DFT results

Calculations on a W atom occupying a Nb lattice site (W_Nb) in cubic BaNbO3 (1 out of 7) with DFT-HSE06 yield a density of states within about 0.4 eV of the Fermi level of 0.212 states/eV per atom.
With DFT-r2SCAN, we obtain for a Sn atom occupying an Al lattice site (Sn_Al) (next to 8 Al, 2 Mo and 2 Nb) in TaNbMoAl9 in Fmm2, no. 42 (1 out of 27) a density of states within about 0.4 eV of the Fermi level of 0.345 states/eV per atom.
Calculations on SnSi8C in Cm, no. 8 with DFT-HSE06 yield a density of states within about 0.4 eV of the Fermi level of 0.097 states/eV per atom.
With TM, we obtain for Sc5Fe2Cu in Fmmm, no. 69 a density of states within about 0.4 eV of the Fermi level of 1.151 states/eV per atom.
With DFT-r2SCAN, we obtain for a neutral Ag antisite on the Ir site (Ag_Ir) (14-fold site) in Sc4Ir3Ag in R-3m, no. 166 (32-atom simulation cell) a density of states within about 0.4 eV of the Fermi level of 0.459 states/eV per atom.
With TM, we obtain for a Zr atom occupying a Th lattice site (Zr_Th) in Th2Al2C3 in Pnnm, no. 58 (1 out of 8) a density of states within about 0.4 eV of the Fermi level of 0.164 states/eV per atom.
Calculations on a Nb atom occupying a La lattice site (Nb_La) in anti-ThCr2Si2-type La2BiO2 (25% Nb doping) with DFT-HSE06 yield a density of states within about 0.4 eV of the Fermi level of 0.305 states/eV per atom.
With HISS, we obtain for BaIn4Sb2 in C2/m, no. 12 a density of states within about 0.4 eV of the Fermi level of 0.236 states/eV per atom.
With DFT-PBEsol, we obtain for Ti5V3Al2N6 in P3m1, no. 156 a density of states within about 0.4 eV of the Fermi level of 0.515 states/eV per atom.
With r2SCAN+D3(BJ), we obtain for C substituting for N (next to 4 Hf and 2 Zr) in Hf2Zr2NbN5 in I4mm (1 in 25) a density of states within about 0.4 eV of the Fermi level of 0.293 states/eV per atom.
With DFT-PBEsol, we obtain for a Zn atom occupying an As lattice site (Zn_As) (next to 6 Zr) in ordered Hf0.25Zr0.75Sb0.5As0.5 in P3m1, no. 156 (1 out of 8) a density of states within about 0.4 eV of the Fermi level of 0.421 states/eV per atom.
With DFT-HSE06, we obtain for a Cd atom occupying a Ga lattice site (Cd_Ga) in Sr5Au2Ga in Fmmm, no. 69 (1 out of 4) a density of states within about 0.4 eV of the Fermi level of 0.610 states/eV per atom.
Calculations on Sr5Ge2Si in I4/mcm, no. 140 with SG4 yield a density of states within about 0.4 eV of the Fermi level of 0.533 states/eV per atom.
Calculations on Pb substituting for Ga in Pd7GaAs2 in I4/mmm (1 in 5) with DFT-r2SCAN yield a density of states within about 0.4 eV of the Fermi level of 0.370 states/eV per atom.
Calculations on Ca2AuNi3Ge4 in P-4m2, no. 115 with r2SCAN+rVV10 yield a density of states within about 0.4 eV of the Fermi level of 0.484 states/eV per atom.
With DFT (LDA), we obtain for a Cd atom occupying an Al lattice site (Cd_Al) (next to 9 Al and 3 Mn) in Mn5Al8 in R3m, no. 160 (1 out of 16) (remark: doubtful) a density of states within about 0.4 eV of the Fermi level of 0.581 states/eV per atom, a spin polarisation near the Fermi level of -21.55 %, a net spin moment of the cell of 10.78 μB and a largest spin moment on one atom of 2.534 μB.